Computed values

[harmonic transition-state theory on RPBE//rev-vdW-DF2] SiH3Cl(ads) → SiH3(ads) + Cl(ads) on Si-terminated NiSi2(111), PF3-precovered at 1.7 nm⁻², surface cell area 1.15 nm² (remark: any barrier to entering the layer is left out; only an estimate, as no saddle converged): decadic logarithm of the reactive sticking coefficient at 300 °C in the absence of blocking by the layer = -11.0
[r2SCAN with semicore states] amorphous In-Ga-Zn-O (In:Ga:Zn = 1:2:1), O atom (bonded to 1 In and 2 Ga at 1.84 to 2.18 Å), defect-free quenched configuration #7 (remark: such values missed their lab check; a learned potential made the glass): ¹⁷O C_Q = 4.78 MHz
[ωB97M-V//ωB97X-D3(BJ)] gas-phase abstraction Sc(Me-amd)Cp2 + H → Sc(CH3NC(CH3)NCH2)Cp2 + H2, Me-amd: N,N'-dimethylacetamidinate (remark: this method missed its lab check on transition metals' reaction enthalpies): enthalpy of reaction at 298 K = -74.3 kJ/mol, ΔGr at 1 bar and 100 °C = -77.9 kJ/mol, ΔGr at 1 bar and 200 °C = -79.6 kJ/mol, ΔGr at 1 bar and 300 °C = -81.6 kJ/mol, ΔGr at 1 bar and 400 °C = -83.7 kJ/mol
[HSE06 on r2SCAN geometries] single interstitial W atom in a-Si2N2O, defect charge +3, EF at mid-gap, mean over cells (lowest-energy site in each) (remark: not checked against measurements; a learned potential made the glass; the guest binds to a flaw of the glass in some cells): solution energy (atomic W reference) = -0.72 eV
[r2SCAN+rVV10] amorphous InGaZnO4 with 6.9 OH per nm², band of the Sn-O stretch of OH bonded to Sn (one mode per cell) at the reacting site after the step O-SnMe3* + H2O → O-SnMe2(OH)* + CH4 (earlier: SnMe4 binds at O-H and loses Me as CH4), 1.2 nm² cell (remark: one small patch, and a learned potential made the glass; the product may have lower forms): average interatomic distance in the bonds that stretch = 1.988 Å, Cartesian force constant of the bonded pair projected onto the bond axis = 16.1 eV/Å²
[optB88-vdW//rev-vdW-DF2] reaction Hf(CH3O)(MeCp)2(CH3)(g) + 2 SiH2I2(g) → HfSi(s) + 2 cyclo[C(CH2)CHCHCHCH](g) + SiI4(g) + HCHO(g) + 3 H2(g) + CH4(g) (remark: this method missed its lab check, putting depositions too far uphill): electronic contribution to the reaction energy = 5.13 eV, ΔG_rxn (200 °C, each gas at 1 bar) = 1.59 eV, ΔG_rxn (300 °C, each gas at 1 bar) = 0.97 eV, ΔG_rxn (400 °C, each gas at 1 bar) = 0.34 eV
[r2SCAN+rVV10] α-cristobalite SiO2(101) with 4.9 single Si-OH groups per nm², reaction O-H* + CoCl2(tmeda) → O-CoCl(tmeda)* + HCl (first ligand exchange; tmeda = tetramethylethylenediamine), 1.63 nm² surface cell: d_Co-O (new bond, final state) = 1.87 Å
[harmonic transition-state theory on rev-vdW-DF2] bond scission in SiH2I2* yielding SiH2I* + I* on TiSi2(111) (Strukturbericht C54, Si-terminated, 8.8 preadsorbed Si* per nm²), surface cell area 1.36 nm² (remark: this method missed its lab check on clean surfaces' barriers): log10 of the rate constant of the forward reaction in s⁻¹ at 200 °C = 8.2, log10 of the rate constant of the forward reaction in s⁻¹ at 300 °C = 8.9, log10 of the rate constant of the forward reaction in s⁻¹ at 400 °C = 9.4, log10 of the reverse rate constant in s⁻¹ at 300 °C, per site at unit coverages = 3.1, common logarithm of the reaction probability per molecule striking the surface from the gas at 300 °C = -3.5
[rev-vdW-DF2] Si (001) (2×1 phase, H-capped elsewhere), band of the bend of SiH bonded to three Si (the lower in wavenumber of 2 such; one mode per cell) at the reacting site after the step BH3(g) → BH2* + H* (at neighbouring atoms of two dimers in one row (bare Si and bare Si)), cell area 2.4 nm² (remark: not checked against measurements; the product may have lower forms): per-cell infrared absorption intensity for light polarized normal to the surface = 0.1 km/mol
[ωB97M-V//ωB97X-D3(BJ)] the gas-phase ion-pair formation e⁻ + VEt3(OH) → VEt2(OH)⁺ (rearranged) + C2H5⁻ + e⁻ (remark: not checked against measurements): 0 K thermochemical threshold energy = 8.75 eV
[DFT-HSE06] monoclinic ZrO2 (P21/c, monoclinic), Ca-vacancy pair (Ca_Zr–Vac_O), charge +1, spin 1/2, on the O site with 3 Zr at a mean 2.09 Å, about C1 symmetry, nucleus: Zr with 7 O at 2.03 to 2.27 Å, 2.15 Å from the atom with the most spin (remark: this charge is never the stable one): CQ(⁹¹Zr) = -14.1 MHz, asymmetry of the EFG tensor = 0.28, site spin magnetisation (Voronoi-cell integration) = -0.012 electrons, s contribution to the site's PAW-sphere spin magnetisation = -0.003 electrons, PAW-sphere p spin population of the atom = -0.001 electrons, integrated d spin density inside the atomic PAW sphere = -0.010 electrons
[optB88-vdW//rev-vdW-DF2] reaction Co(acac)2(g) + 0.6735 SiH(CH3)3(g) → Co(s) + 0.6735 Si(CH3)3(OC(CH3)(CHC(CH3)(O)))(g) + 0.9388 CHCCHCO(g) + 6/7 CO2(g) + 2.02 CH4(g), acac: acetylacetonate (remark: this method missed its lab check, putting depositions too far uphill): electronic contribution to the reaction energy = 1.83 eV, ΔG_rxn (200 °C, each gas at 1 bar) = -0.62 eV, ΔG_rxn (300 °C, each gas at 1 bar) = -1.09 eV, ΔG_rxn (400 °C, each gas at 1 bar) = -1.55 eV
[r2SCAN+rVV10] organosilicate glass (SiCOH) with one methyl group to each Si (modelled as Si22C22O33H66), reaction Si-CH3 + CH3OH → Si-OCH3 + CH4 of one molecule with one Si-CH3 bond, at one 1.84 Å bond picked for a low transition state, with the attacked Si bonded to 3 O and 1 C, and the leaving C to 3 H and 1 Si at angles of 111°, 111° and 112° to the bond (remark: the glass is a bond-switching model): zero-point vibrational energy correction for the pre-reactive complex with respect to the separated molecule and glass = 0.04 eV, zero-point energy (ZPE) contribution to the transition state energy, referenced to the isolated molecule and the empty glass = -0.08 eV, zero-point contribution to the reaction energy (referenced to the isolated molecule and the empty glass, by-product in the gas phase) = -0.01 eV
[r2SCAN ΔSCF] amorphous In-Ga-Zn-O (In:Ga:Zn = 3:2:1), Ga atom (neighbours O at 1.82, 1.83, 1.90 and 1.97 Å; nearest metal Ga at 2.82 Å; 1.86 Å from the defect) at an O vacancy (charge +2; the missing O was bonded to 1 In and 2 Ga; nearest metals Ga at 1.9 Å, Ga at 2.1 Å, In at 2.1 Å, In at 3.3 Å and Ga at 3.5 Å) (remark: not checked against measurements; a learned potential made the glass; includes a lasting rearrangement of the glass; without the cell's charged background, about 0.2 eV higher per unit of positive charge): Ga 2p XPS binding energy shift vs. the mean over Ga atoms in the defect-free film = 0.74 eV
[r2SCAN+rVV10 on rescaled r2SCAN geometries] V2AlC (P63/mmc, hexagonal), O hopping between interstitial positions (remark: not checked against measurements): energy barrier to diffusion parallel to the (001) plane uncorrected for zero-point vibrations = 2.17 eV, energy barrier to diffusion parallel to the (001) plane with zero-point vibrational energy from r2SCAN = 2.14 eV
[DD-r2SCAN] monoclinic HfO2 (P21/c), vacancy of Hf next to interstitial H, net spin 1 μB at charge 0 and 0 μB at charge -1 (remark: such barriers missed their lab check, and real ones can be far lower): ΔEb for electron capture, q = 0 (classical, from potential energy curves along the configuration coordinate) = 1.39 eV, non-radiative electron-capture barrier by Marcus theory, starting from charge state 0 = 1.27 eV
[DFT-r2SCAN] HfSiO4 (I41/amd), Al on Si's site next to Ti on Hf's site, in its lowest form at each charge (remark: not checked against measurements): lowest principal value of the defect elastic dipole, q = -1, Fermi energy at the valence-band maximum (expansion positive) = -4.3 eV, middle of the three eigenvalues of the elastic dipole P, charge state q = -1, Fermi level pinned at the VBM, P > 0 for expansion = -3.8 eV, largest principal elastic dipole component, q = -1, Fermi level referenced to and set at the VBM (positive sign for lattice dilation) = 5.8 eV
[HISS] interstitial O near the interface of SiO2 on Si(110), 5.7 Å into the amorphous SiO2 from interface 2, bonded to 1 H + 1 O at charge 0, bonded to 1 H + 1 Si at charge -2 (remark: one site in one model; the defect moves or rebonds away from this site; not converged with the cell's size; the same calculation in HSE06 missed its lab check): Fermi energy relative to the Si VBM at which charge states 0 and -2 are equally stable = 0.94 eV
[optB88-vdW on rev-vdW-DF2 geometries] bare Ni(111) surface, ordered monolayer of the thiol C11H24S (R-SH → RS* + ½ H2, R = undecyl), grafting density 4.81 molecules/nm², 1 per simulation cell (remark: not checked against measurements; noisy by about 0.05 eV): work function of the bare surface = 5.39 eV
[r2SCAN+rVV10//rev-vdW-DF2] Ni(CH2CHCH2)Cp adsorbed on Ni/Si-terminated NiSi(111) precovered with 7.8 Ni per nm², surface cell area 1.16 nm² (remark: the same calculation in rev-vdW-DF2 missed its lab check on clean surfaces; it binds differently on the clean surface): change in adsorbate binding energy from the clean surface (positive = weakened, negative = strengthened) = -2.13 eV
[rev-vdW-DF2] the reaction Si3H8* → SiH3SiH2* + SiH3* on Si-terminated CoSi2(111) precovered with 3.6 CO per nm², 1.12 nm² cell (remark: this method missed its lab check on clean surfaces' barriers; an adsorbed state may be short-lived): reverse reaction barrier with respect to separately adsorbed products = 1.76 eV
[DD-r2SCAN] GaN, Be-vacancy pair (Be_Ga–Vac_N), spin magnetic moments of 0 and 1 μB in charge states +2 and +1, respectively (remark: one charge is never the lowest (negative U); from an extrapolated curve; such barriers missed their lab check, and real ones can be far lower): ΔEb for electron capture, q = +2 (classical, from potential energy curves along the configuration coordinate) = 0.45 eV
[ωB97M-V with measured sublimation enthalpies] the reaction Ru(acac)2(CO)2(g) → Ru(s) + 6 CH2CO(g) + H2(g), acac: acetylacetonate (remark: this method missed its lab check): ΔH_298K for the reaction = 7.70 eV
[r2SCAN+rVV10] one Si atom on free-standing pristine monolayer 1H-WSe2, at the transition state for passing through (remark: bonds of the sheet break open; new bonds form within the sheet): distance from the midplane of the sheet = 0.52 Å, net Bader charge of silicon = 1.03 e, m_Si within the PAW augmentation sphere = 0.00 μB, minimum interatomic distance d_min between guest silicon and the sheet's selenium = 2.23 Å, minimum interatomic distance d_min between guest silicon and the sheet's tungsten = 2.32 Å, max. atomic displacement (sheet) = 1.28 Å